RPBE predicts that B on Ge's site next to interstitial O in diamond-cubic Ge (Fd-3m) (at the measured lattice, charge -1, C1 but nearly Cs symmetry, local vibrational mode: the 2nd highest of 5, shared by the defect's O and B) has a harmonic frequency calculated in the 64-atom host supercell with one k-point of 547 cm-1. PBEsol on HSE06 geometries gives tin at a substitutional site complexed with copper at an interstitial site in diamond cubic Si (Fd-3m) (charge 0, spin 1/2, about C2v symmetry, nucleus: Si with 4 Si at 2.36 Å, 4.71 Å from the atom with the most spin, mean of 2 alike) (remark: probably depends on the cell's size; the isotropic part lacks core polarization) a ²⁹Si isotropic hf coupling (Axx + Ayy + Azz)/3 of -29.9 MHz and an anisotropic HF interaction constant b for ²⁹Si (defined by A∥ = a + 2b) of -0.26 MHz. PBEsol ΔSCF on r2SCAN+rVV10 geometries gives a C atom (in C9H24HfN3; bonded to 3 H and C; one of 3 alike) of the adsorbed product of the step O-H* + Hf(NEtMe)4 → O-Hf(NEtMe)3* + HNEtMe on chlorinated (0001) surface of α-Al2O3 carrying 5.1 terminal (singly bonded) Cl and 5.1 bridging OH per nm² (coverage 0.73 per nm²) (remark: its lab check passed, but had no case like this; the product may have lower forms) a binding energy Eb of the carbon 1s level with respect to the vacuum level of the surface without adsorbates (calibrated to one measured line) of 291.12 eV. r2SCAN+rVV10 predicts that Ti_4 cluster supported on a MoTe2 monolayer (remark: this method missed its lab check; reactions weren't searched for, so a lower one may exist) has an energy of the surface-bond-breaking configuration relative to the lowest-energy intact configuration of -3.25 eV. optB88-vdW on rev-vdW-DF2 geometries gives an ordered monolayer of the phosphonic acid C8H19O3P (R-PO(OH)2 → RPO3H* + H*, R = octyl, H* on a surface anion) on bare tetragonal SrTiO3(001), SrO-ended (2.2 molecules per nm², 2 per cell) (remark: this kind of calculation missed its lab check; such changes were mostly too negative; protons moved, so the layer isn't quite the equation's product; includes a rearrangement of the surface) a change in work function after coating, taken as the vacuum-level step with band bending neglected of 2.08 eV. DD-PBE0 on HSE06 geometries predicts that a technetium-on-magnesium substitution in MgO (Fm-3m) (charge +1, spin 1, about D4h symmetry, nucleus: O with 1 Tc at 2.12 Å and 5 Mg at 2.12 Å, 2.12 Å from the atom with the most spin, mean of 4 alike) has a ¹⁷O isotropic hyperfine coupling constant of -0.19 MHz, an electron–nuclear dipolar coupling constant T for ¹⁷O (A∥ = A_iso + 2T) of -3.07 MHz, a ¹⁷O nuclear quadrupole coupling e²Qq/h of -2.84 MHz and a N↑ − N↓ in the atom's Voronoi cell of 0.032 electrons. r2SCAN with a full core hole predicts that an O atom (of a hydroxyl; neighbours Ga at 1.96 Å (which has 5 O), Ga at 2.28 Å (5 O), In at 2.28 Å (6 O); H at 0.990 Å; 0.99 Å from the defect) at interstitial H (charge +1; as a hydroxyl; nearest metals Ga at 2.4 Å, In at 2.6 Å, Ga at 2.7 Å, In at 2.7 Å and Ga at 2.8 Å) in amorphous In-Ga oxide (In:Ga = 2:1) (1 eV broadening, energy scale calibrated to ZnO's measured peak) (remark: such values missed their lab check; a learned potential made the glass) has an O K-edge XANES onset energy at σ = 0.25 Mb of 534.15 eV, an E_centroid (O K-edge XAS, 528–548 eV) of 539.35 eV, a location of the 1st of 3 maxima in the O K-edge absorption cross-section of 535.8 eV, an O K-edge absorption peak energy (2nd of 3 peaks) of 537.5 eV and an energy position of peak 3 of 3 in the O K-edge absorption spectrum of 539.1 eV. HSE06 gives a nitrogen-on-oxygen substitution complexed with a sulfur-on-oxygen substitution in beta-Ga2O3 (C2/m) (in its lowest form at each charge) (remark: not checked against measurements) a lowest of the three principal elastic dipole components, charge -1, Fermi level pinned to the VBM (positive = lattice dilation) of 13.8 eV, an elastic dipole tensor, middle principal component, q = -1, EF at VBM, positive if the defect expands the lattice of 14.8 eV and a maximum principal elastic dipole, charge -1, EF − E_VBM = 0 (positive for expansion) of 20.6 eV. r2SCAN+rVV10 gives the band of the scissor of NH2 bonded to Si (one mode per cell) at the reacting site before the step N-HfCl3* + N2H4 → N-HfCl2(NHNH2)* + HCl (earlier: HfCl4 binds at N-H and loses Cl as HCl) on β-Si3N4(0001) with 6.0 NH2 and 6.0 NH per nm² (1.5 nm² cell) (remark: not checked against measurements) an out-of-plane IR intensity per cell of 24 km/mol. r2SCAN on HSE06 geometries gives a magnesium-on-hafnium substitution complexed with a vacancy on the oxygen sublattice in HfO2 (Pca21) (charge -1, spin 1/2, on the O site with 3 Hf at a mean 2.10 Å, about C1 symmetry, nucleus: Hf with 7 O at 2.04 to 2.27 Å, 3.52 Å from the atom with the most spin) (remark: the electron may be partly the host's own) a N↑ − N↓ in the atom's Voronoi cell of 0.007 electrons. PBEsol on HSE06 geometries predicts that an As dangling bond (backed by two Ga and one In) with added F (charge -2; 1.7 Å into the In0.5Ga0.5As from the interface; nearest its centre are Ga at 1.5 Å, As at 1.6 Å and F at 1.6 Å) in a stack of Al2O3/In0.5Ga0.5As(110) (remark: atoms' shifts narrowly missed their lab check; one small model of the interface; the alloy is an ordered stand-in; the passivant doesn't stay bonded at the defect; the defect has rebonded away from its first site) has a defect-induced Ga 2p core-level binding-energy shift without final-state effects, for an individual atom 3.5 Å from the defect centre of -0.65 eV, a defect-induced In 3d core-level binding-energy shift without final-state effects, for an individual atom 3.6 Å from the defect centre of -0.56 eV, a defect-induced Ga 2p core-level binding-energy shift without final-state effects, for an individual atom 3.7 Å from the defect centre of -0.50 eV, a defect-induced O 1s XPS binding energy shift in the initial-state approximation for the one atom of the lower-valued of 2 types located 3.8 Å from the center of the defect of -1.79 eV, a defect-induced initial-state O 1s binding-energy shift for one atom 3.8 Å from the defect center (higher-valued of 2 site types at that distance) of -0.63 eV and a defect-induced Al 2p core-level binding-energy shift without final-state effects, for an individual atom 4.0 Å from the defect centre of -0.37 eV. r2SCAN+rVV10 on r2SCAN geometries gives one impact of a neutral 25 eV Ar atom on initially bare TiN(100), after adding 8.4 O per nm² (incident along the normal, aimed at a point 0.1 Å from the highest Ti atom, on a line that passes 0.10 Å from Ti at the top and 1.90 Å from O 0.2 Å above the top, slab at 0 K, at the moment of the greatest force on the projectile) (remark: not checked against measurements; one trajectory, not a mean) a potential energy relative to the slab at rest and the projectile at infinity of 15.23 eV. rev-vdW-DF2 on r2SCAN+rVV10 geometries gives Sr single atom + V_S(top) in free-standing 1T-TiS2 monolayer (remark: the same calculation in r2SCAN+rVV10 missed its lab check) an E_bind at the most favourable binding site, free-atom reference, positive when bound of 4.20 eV, a transition-state energy for penetration relative to the free atom of -1.19 eV, a relative energy of the deepest site (zero: adatom on pristine sheet) of 0.31 eV and a saddle-point energy for permeation through the sheet, relative to an adatom on the pristine sheet of 3.32 eV. LDA gives polar orthorhombic (Pca21) HfO2 with Sc on 12.5% of the cation sites and W on 6.25% of the cation sites (stress-free, one quasi-random Hf26Sc4W2O64 cell) (remark: not checked against measurements) a Hill bulk modulus, BH of 217 GPa and a G_VRH of 112 GPa. HSE06 on r2SCAN geometries predicts that a Ga atom (bonded to 4 O; 3.51 Å from the defect) at an O vacancy holding one H (charge -1; as H on metal; the missing O was bonded to 1 In, 1 Ga and 2 Zn; nearest metals In at 1.7 Å, Zn at 2.1 Å, Zn at 2.2 Å, Ga at 2.6 Å and Ga at 3.5 Å) in amorphous In-Ga-Zn oxide (In:Ga:Zn = 1:1:2) (remark: such values missed their lab check; a learned potential made the glass; metals trap two of the electrons, and in HSE06 such forms are almost never as stable as charge +1) has a ⁷¹Ga C_Q of 25.8 MHz. r2SCAN+rVV10 gives the reaction Ge2H5* + H* → GeH2* + GeH4(g) (elimination from an adsorbed fragment; the group's GeH3 leaves with the other site's H, and its Ge atom bonds to that site) at two bonded surface atoms (Ge-Ge2H5 and Ge-H) on otherwise hydrogen-covered (110) surface of silicon (1.25 nm² cell) (remark: its k-points omit Γ, so the gap may be too wide) a pre-reaction HOMO level of the slab relative to E_vac of -5.29 eV, a slab ε_LUMO referenced to the vacuum level (before reaction) of -3.25 eV, an energy of the slab's highest occupied state with respect to vacuum after reaction and desorption of any gaseous byproduct of -4.95 eV and a lowest unoccupied eigenvalue of the final-state slab (E_vac = 0, any gas-phase product removed) of -3.19 eV. r2SCAN gives Ru on Al's site in GaAl3P4 (P-43m) (an ordered alloy) (remark: the spin is unsure) an unpaired-spin count for q = +1 of 0.0, an unpaired-spin count for q = 0 of 1, an unpaired-spin count for q = -2 of 3, a Ru site-projected magnetic moment inside the PAW augmentation sphere, defect charge 0 of 0.50 μB and a Ru site-projected magnetic moment inside the PAW augmentation sphere, defect charge -2 of 1.56 μB. PBEsol on r2SCAN+rVV10 geometries gives a shorted metal-ferroelectric-metal structure of Pca2_1 ZrO2(001) with Mo(110) as top and bottom electrodes (8 cation planes thick, bcc Mo strained to fit the film, abrupt single-domain model, polarization counted from cubic fluorite, with 1 O added for each outermost cation at its top interface, polarized toward the top interface) (remark: the same calculation in HSE06 missed its lab check) an electron Schottky barrier height with polarization pointing away from the interface of 1.16 eV, a Φn (P pointing toward the interface) of 1.20 eV, a hole barrier Φh at the interface with negative bound polarization charge of 2.68 eV and a Schottky barrier for holes ΦBp (P toward the contact) of 2.64 eV. r2SCAN predicts that an O atom (bonded to 3 Ga; 2.33 Å from the defect) at an O vacancy with one H 2.8 Å away (charge -1; as H on metal; the missing O was bonded to 3 Ga; the metals nearest to the vacant site are Ga at 1.5 Å, Ga at 1.6 Å, Ga at 2.3 Å, Ga at 2.9 Å and Ga at 3.1 Å) in gallium zinc oxide (amorphous, 5 Ga per 1 Zn) (remark: such values missed their lab check; a learned potential made the glass; metals trap two of the electrons) has a NQCC C_Q for ¹⁷O of 6.12 MHz and a η (EFG) of 0.48. rev-vdW-DF2 predicts that CH3OH* dissociation to CH3O* and H* on the Ru(10-15) surface at a Cp precoverage of 1.8 nm⁻² (1.69 nm² cell) (remark: not checked against measurements) has an energy of reaction with all species adsorbed separately of -0.92 eV. G0W0@ωB97X-D3(BJ)//ωB97X-D3(BJ) predicts that gaseous CoBr(CO) (name: bromo(carbonyl)cobalt) (remark: not checked against measurements) has a negative of the energy of occupied level 7 relative to vacuum, counted from the highest, degenerate levels grouped of 11.0 eV, a negative of the energy of occupied level 8 relative to vacuum, counted from the highest, degenerate levels grouped of 11.4 eV, a negative of the energy of occupied level 9 relative to vacuum, counted from the highest, degenerate levels grouped of 11.6 eV, a negative of the energy of occupied level 10 relative to vacuum, counted from the highest, degenerate levels grouped of 11.9 eV, a negative of the energy of occupied level 11 relative to vacuum, counted from the highest, degenerate levels grouped of 16.9 eV and a negative of the energy of occupied level 12 relative to vacuum, counted from the highest, degenerate levels grouped of 17.0 eV. PBEsol ΔSCF on r2SCAN+rVV10 geometries gives a surface Zn atom (bonded to 3 O, and to N of the adsorbate; 0.1 Å above the adsorbate-free surface's top heavy atom; one of 2 alike) beside the adsorbed product of the step N2H4 → NHNH2* + H* (N2H4 dissociates at a bond to H) on bare wurtzite ZnO(10-10) (coverage 0.75 per nm²) (remark: the product may have lower forms) a Zn 2p3/2 chemical shift referenced to the substrate's own Zn 2p3/2 line of 0.08 eV. r2SCAN on r2SCAN+rVV10 geometries predicts that a C atom (bonded to 3 H and C; one of 2 alike) of intact adsorbed HNEt2 on Ir(111), with a quarter layer of O in fcc hollows (2×2) (coverage 0.98 per nm²) has a ground-state Bader charge of C of 0.04 e, a QTAIM charge of C in the presence of the core hole, including the hole's charge of -1.10 e, a core-hole-induced increase in the adsorbate's Bader electron count (overestimates CT) of 0.29 and a highest minus lowest initial-state C 1s core-level shift (CLS) among like atoms of 0.27 eV. r2SCAN gives Pd2Al3 (P-3m1) (D513 structure, in shear on (10-11) along [-12-10], other stresses relaxed) (remark: the indices depend on the axes' setting, which may be turned 180° about c from the usual one) a ΔV/V0 at shear strain γ = 21% of 1.8 %.